Computed values

compound  space group  theory  heat of formation [eV atom⁻¹]
tetragonal Nb4Mn3Ge  I4/mmm, tetragonal  r²SCAN  -0.1